First-principles data

rev-vdW-DF2 predicts that an ordered monolayer of the alkyne C10H18 (R-C≡CH → RCC* + ½ H2, R = octyl) on clean aluminum (111) surface (grafting density 3.63 molecules/nm², 1 per simulation cell) (remark: this kind of calculation missed its lab check; such changes were mostly too negative; a thicker slab binds a little more weakly) has a work-function modification Δϕ due to the coating of -1.23 eV.
PBEsol gives polar orthorhombic (Pca21) HfO2 with Mg on 6.25% of the cation sites and compensating vacancies on 3.12% of the O sites ((111) film at +2% biaxial strain, one quasi-random Hf30Mg2O62 cell, uniform polarization reversal with oxygen crossing the cation planes, through Pbcm) (remark: not checked against measurements) an energy barrier for polarization reversal of 178.4 meV per formula unit, an energy of the switched state relative to the initial state, with the dopant sites unchanged of 22.7 meV per formula unit and a ½ΔP on switching, c-axis component of 71.6 μC/cm2.
r²SCAN+rVV10 predicts that the etch step (*O)Si(OH)3 + H2O(g) → *OH + Si(OH)4(g) (H2O breaking the last Si-O back bond, with a neighbouring group of the surface as the proton's relay; once the site has reacted with 2 H2O) on non-crystalline Si2N2O with functional groups at areal densities of 1.7 nm⁻² (NH2), 3.4 nm⁻² (OH) and 3.4 nm⁻² (NH) (Si site with initial Si-O bond lengths of 1.62, 1.63, 1.63 and 1.68 Å, cleavage of the 1.68 Å bond, 1.18 nm² surface cell) (remark: one patch of a glass that a learned potential made; one site of one small amorphous model; the saddle covers only a later part of the step; the surface is metastable, as it has a lower form) has a ZPE correction to the activation energy from the adsorbed state of -0.09 eV and a zero-point energy correction to the TS energy with respect to the isolated reactants of 0.00 eV.
r²SCAN on HSE06 geometries gives an Ag-on-Si substitution in 4H-SiC (4H polytype, charge +1, spin 1, on the hexagonal site of Si, about C1 symmetry, nucleus: Si with 4 C at 1.85 to 1.89 Å, 1.85 Å from the atom with the most spin) (remark: the isotropic part lacks core polarization) a ²⁹Si isotropic hyperfine coupling constant of 10.5 MHz and an anisotropic ²⁹Si hyperfine constant b (A∥ = a + 2b) of -0.28 MHz.
RPBE ΔSCF on r²SCAN+rVV10 geometries predicts that a C atom (in C6H18N3Ti; bonded to 2 H, N and C; one of 2 alike) of the adsorbed product of the step N-Ti(NEtMe)3* + NH3 → N-Ti(NH2)(NEtMe)2* + HNEtMe (earlier: Ti(NEtMe)4 binds at N-H and loses NEtMe as HNEtMe) on TiN(111), with a full layer of NH in the places of the next N (coverage 1.08 per nm²) (remark: its lab check passed, but had no case like this; an idealized termination; the product may have lower forms; the hole is probably overscreened in this small cell) has a C 1s BE (vs. EF, one-point calibration to experiment) of 286.11 eV.
ωB97M-V//ωB97X-D3(BJ) (ωB97X-V for some structures) predicts that gas-phase N2H4 activation by RuCl4 through oxidative addition to yield Ru(NH2)2Cl4 (remark: this method missed its lab check on activation energies; DFT didn't confirm the whole path; a ground state's spin is unsure; spin-contaminated; a lower saddle may exist) has a ΔHTS (298 K, singlet, step 1 of 2, vs. separated reactants) of -78.9 kJ/mol.
HSE06 predicts that an O vacancy near the interface of amorphous Al2O3 on ZnO(11-20) (5.6 Å into the ZnO from interface 2, at a site bonded to 4 Zn) (remark: one site in one model; this method missed its lab check) has an A_iso(67Zn) of the atom with the highest spin population, q = +1 of 86.1 MHz.
r²SCAN+rVV10 predicts that a W vacancy near the amorphous HfO2/monolayer WSe2 interface (3.2 Å into the monolayer WSe2 from interface 2, at a site bonded to 6 Se, Fermi level at the VBM of monolayer WSe2, against bcc W) (remark: one site in one model; the carrier is trapped on other atoms nearby; not checked against measurements) has a ΔHf (q = -1) of 5.35 eV.
r²SCAN+rVV10 predicts that the reaction La(dmae)2* + F* → La vacancy + LaF(dmae)2(g) (dmae = 2-dimethylaminoethoxide) at a top La atom (originally bonded to 9 F) on LaF3 (0001) (1.33 nm^2 surface supercell) (remark: not checked against measurements; a state may be metastable; crowded by its periodic images) has an energy to desorb the etch product of 6.81 eV.
harmonic transition-state theory on RPBE//rev-vdW-DF2 gives Rh(CH2CHCH2)(CO)(a) → Rh(CO)(a) + CH2CHCH2(a) on the rhodium (100) surface a log10 k_fwd (s⁻¹) at 200 °C of 10.8, a log10 k_fwd (s⁻¹) at 300 °C of 11.1, a log10 k_fwd (s⁻¹) at 400 °C of 11.4 and a log₁₀(k_−1/s⁻¹), reverse step, per site with θ = 1 for each reacting adsorbate, T = 300 °C of 11.4.
ωB97X-D3(BJ) gives the pre-reaction complex of the gas-phase protolysis AlCl3 + CH3C(O)OH → Al(CH3C(O)O)Cl2 + HCl (spin singlet) a ΔS(298 K, 1 bar) relative to separated reactants of -160.8 J/(mol K) and a Hirshfeld group charge Q of the atoms originating from the first reactant of -0.27 e.
r²SCAN predicts that an In atom (bonded to 5 O and 1 H; to 6 O without the defect; 2.40 Å from the defect) at an O vacancy holding one H (charge +1; as H on metal; the missing O was bonded to 2 In and 2 Zn; nearest metals Zn at 1.7 Å, In at 2.2 Å, In at 2.5 Å, Zn at 2.7 Å and Ga at 3.2 Å) in amorphous multicomponent oxide with In, Ga and Zn cations in a mole ratio of 1:1:2 (remark: not checked against measurements; a learned potential made the glass; without the cell's charged background, about 0.2 eV higher per unit of positive charge; with the core hole its sign may differ) has an initial-state In 1s binding energy relative to the average for indium in the defect-free film of 0.41 eV and a ΔEB(In 1s, initial state) with respect to the same site in the defect-free cell of 0.31 eV.
r²SCAN+rVV10 predicts that W adatom at a close-packed Pt(100) step (remark: the adatom is metastable, as it's lower once it enters or rearranges the surface) has a closest Pt contact distance at the base of the step of 2.45 angstrom, an AIM atomic charge at the step's foot of 1.26 e and a size of the Hirshfeld local spin moment at the step foot of 0.64 Bohr magnetons.
ωB97M-V//ωB97X-D3(BJ) predicts that GeH4 + Al(C2H5)3 → GeH3CH2CH3 + AlH(C2H5)2 (gas-phase ligand exchange) has an Eckart transmission coefficient for the highest-energy transition state at 100 °C of 1.1, an Eckart transmission coefficient for the highest-energy transition state at 200 °C of 1, an Eckart transmission coefficient for the highest-energy transition state at 300 °C of 1 and an Eckart transmission coefficient for the highest-energy transition state at 400 °C of 1.
r²SCAN predicts that a Si vacancy near the interface of Si3N4 on Si(111) (3.7 Å into the Si from interface 1, at a site bonded to 4 Si) (remark: one site in one model; shallow levels aren't counted; the defect moves or rebonds away from this site) has an equilibrium trap charge state with EF at Ev of Si of 0.00 e and a q at EF = E_CBM of Si of -1 e.
rev-vdW-DF2 gives Ru(acac)3* → Ru(acac)2* + acac* on CH3-modified Ru(10-15) (CH3 coverage 4.1 nm⁻²) (1.69 nm² cell, acac: acetylacetonate) (remark: this method missed its lab check on clean surfaces' barriers) an intrinsic activation energy of the surface step, from the adsorbed reactant of 0.19 eV and a ΔΔE_TS (covered − clean, each vs. gas phase) of 1.96 eV.
HISS predicts that a substitutional Pt dopant in diamond (C) (spin state with total moment 0 μB for defect charge +2 and 1 μB for defect charge +1) (remark: such values missed their lab check) has an emission FWHM at 0 K for electron capture in charge state +2 of 0.22 eV and an emission FWHM at 0 K for hole capture in charge state +1 of 0.22 eV.
r²SCAN gives interstitial C near the interface of SiO2 on 4H-SiC(1-100) (2.4 Å into the 4H-SiC from interface 1, bonded to 1 C + 2 Si at charge +2, bonded to 1 C + 3 Si at charge -2) (remark: one site in one model; its depth differs with its charge; the same calculation in HSE06 missed its lab check) a trap energy ET − EV for the +2/+1 transition, with EV of 4H-SiC of 0.47 eV and a trap energy ET − EV for the -1/-2 transition, with EV of 4H-SiC of 2.47 eV.
HSE06-D3(BJ)//r²SCAN+rVV10 with a CCSD(T) cluster correction gives the etch step (*O)3Si(OH) + HF(g) + HF(g) → (*O)3SiF + HF(g) + H2O(g) (HF replacing OH, with a second HF as the proton's relay) on TMS-functionalized amorphous SiO2 with 2.1 O-TMS groups/nm² and 2.1 OH groups/nm² (Si site with initial Si-O bond lengths of 1.60, 1.61, 1.62 and 1.65 Å, cleavage of the 1.62 Å bond, 1.45 nm² surface cell) (remark: not checked against measurements; one patch of a glass that a learned potential made; one site of one small amorphous model) a simultaneous adsorption energy of both reactant molecules (below zero when bound) of -0.94 eV, a reaction energy from separated reactants to separated products of -0.09 eV, an energy of reaction from infinitely separated reactants to surface-bound products prior to desorption of -0.86 eV and an energy change on desorption of both gaseous product molecules of 0.77 eV.
LAK on r²SCAN geometries gives InGaZnO4 (space group R3m) with 1.56% Se substitution on the O sublattice (7.7×10²⁰ cm⁻³) (Ga and Zn on distinct layers, neutral supercell dopants, site coordinated by 1 Ga + 3 Zn, host r2SCAN lattice constants, 3m site symmetry, SOC neglected) (remark: not checked against measurements; another form is close in energy, and other methods may prefer it; the valence band edge is ill-defined) an Ev(doped) − Ev(undoped) for the lowest sublevel of the split edge of -0.143 eV, a VBM spectral weight (lowest split component) of 62 %, a shift of the second-lowest VBM sublevel (doped − undoped) of 0.415 eV and a spectral weight in the next-to-lowest level arising from valence band edge splitting of 27 %.
DD-r²SCAN predicts that interstitial Fe in wurtzite GaN [P63mc] (net spin 4 μB at charge +2 and 3 μB at charge +1) has a configuration coordinate displacement ΔQ for the +2/+1 transition of 1.92 amu^½ Å and a max. atomic displacement, +2/+1 of 0.13 angstrom.
r²SCAN on HSE06 geometries gives Mg on Ge's site in diamond-cubic Ge [Fd-3m] (at the measured lattice, charge -1, spin 1/2, about Cs symmetry, nucleus: Mg with 4 Ge at 2.51 to 2.57 Å, part of the defect, 2.57 Å from the atom with the most spin) (remark: not fully relaxed; probably depends on the cell's size; sensitive to the k-mesh) a ²⁵Mg NQCC of 4.43 MHz and an atomic spin population (Voronoi partitioning) of 0.060 electrons.
transition-state theory on rev-vdW-DF2 predicts that an isolated Ga adatom on clean β-Si3N4(0001) (remark: the same calculation in r2SCAN+rVV10 missed its lab check on barriers; the adatom is metastable, as it's lower once it enters or rearranges the surface; the surface is metastable, as it has a lower form; the prefactor is assumed, and may be tenfold off) has a hopping rate per path in the easiest direction at 25 °C of 380000 s⁻¹, a hopping rate per path in the easiest direction at 100 °C of 1.3e+07 s⁻¹, a hopping rate per path in the easiest direction at 250 °C of 8.4e+08 s⁻¹ and a hopping rate per path in the easiest direction at 400 °C of 8.9e+09 s⁻¹.
r²SCAN with half a core hole predicts that an O atom (neighbours Ga at 1.83 Å (which has 4 O), Zn at 2.03 Å (4 O), Zn at 2.06 Å (4 O), In at 2.30 Å (6 O)) in amorphous In-Ga-Zn oxide (In:Ga:Zn = 1:3:2) (defect-free, quenched sample 5, 1 eV broadening, energy scale calibrated to ZnO's measured peak) (remark: such values missed their lab check; a learned potential made the glass) has an O K-edge absorption threshold (taken at a cross-section of 0.25 Mb) of 532.54 eV, an O K-edge XAS intensity-weighted average energy (IWAE, 528–548 eV) of 538.65 eV, a photon energy of the 1st of 3 absorption maxima at the oxygen K edge of 534.7 eV, an O K-edge XAS peak position (peak 2 of 3) of 536.7 eV and an O K-edge XANES peak position (peak 3 of 3) of 544.2 eV.
r²SCAN+rVV10 gives antipolar orthorhombic Pbca Hf0.5Zr0.5O2 with cation fractions of 12.5% scandium and 6.25% tungsten (zero stress, one Hf13Zr13Sc4W2O64 special quasirandom structure (SQS)) an effective coordination of Sc atoms of 6.8, a mean bond distance of Sc to its bonded neighbours of 2.163 angstrom, an effective coordination of Hf atoms of 6.8, a mean bond distance of Hf to its bonded neighbours of 2.131 angstrom, an effective coordination of Zr atoms of 6.7 and a mean bond distance of Zr to its bonded neighbours of 2.140 angstrom.
rev-vdW-DF2 predicts that SiHI2 adsorbed on the Si-terminated Mo3Si(110) surface pre-covered by 8.9 Cl nm⁻² (cell cross-section 1.35 nm^2) (remark: this method missed its lab check on clean surfaces; the surface itself rearranges) has an energy of formation from HI(g), SiH4(g) and H2(g) of -0.69 eV.
optB88-vdW//rev-vdW-DF2 gives SiH3Cl* scission to SiH3* + Cl* over Ni-terminated δ-phase Ni2Si (100) (lattice axes b < a < c) carrying 2.9 preadsorbed CH2CHCH2 per nm² (cell cross-section 1.05 nm^2) (remark: not checked against measurements; the layer rearranges into a higher form than its reference, and a lower one may exist) a ΔE_rxn (species adsorbed separately) of -0.24 eV.
optB88-vdW//rev-vdW-DF2 gives the reaction Mo(CH2CHCH2)Cp(CO)2* → Mo(CH2CCH2)Cp(CO)2* + H* on Mo(321) precovered with 1.8 (Cp) per nm² (cell cross-section 1.67 nm^2) (remark: the same calculation in rev-vdW-DF2 missed its lab check on clean surfaces' barriers) a transition-state energy relative to the gas-phase reactant of -3.60 eV.
binary-encounter-Bethe (BEB) theory on G0W0 levels//ωB97X-D3(BJ) gives gaseous Cu(PH3) (name: (phosphine)copper) (remark: not checked against measurements) a total cross section for ionization by electron impact at 8 eV of 0.901 Å², a total cross section for ionization by electron impact at 10 eV of 1.65 Å², a total cross section for ionization by electron impact at 12 eV of 2.44 Å², a total cross section for ionization by electron impact at 15 eV of 3.54 Å², a total cross section for ionization by electron impact at 20 eV of 5.48 Å² and a total cross section for ionization by electron impact at 30 eV of 7.90 Å².
r²SCAN+rVV10 gives an isolated slab of 6 cation layers cleaved from bulk rutile TiO2 (P42/mnm) along the (110) plane (Al-doped on Ti sites in a 2×1 cell, 2 Al and 1 O vacancy per 38 Å² cell, bare, dopants in the outermost cation layer) (remark: not checked against measurements; the k-mesh can miss a band edge) an ionization potential (IP) at the face nearest the dopants of 7.22 eV, an ionization energy at the surface far from the dopants of 7.62 eV, an electron affinity of the surface near the dopants of 4.87 eV, an EA (far face) of 5.27 eV and a theoretical band gap (counting any surface states) of 2.4 eV.
rev-vdW-DF2 gives the reaction Co(acac)3* → Co(acac)2* + acac* on Si-terminated CoSi2(111) precovered with 2.0 acac per nm² (1.49 nm² cell, acac: acetylacetonate) (remark: this method missed its lab check on clean surfaces' barriers; the surface itself rearranges; a lower path may have been missed; DFT didn't follow the whole path) an intrinsic activation energy of the surface step, from the adsorbed reactant of 1.55 eV and a transition-state energy relative to the gas-phase reactant of 0.63 eV.
LDA predicts that rock salt AlN with In on 8.33% of the cation sites and La on 8.33% of the cation sites (stress-free, one quasi-random Al40In4La4N48 cell) (remark: the same calculation in HSE06 missed its lab check) has a theoretical band gap (counting any defect levels) of 2.5 eV.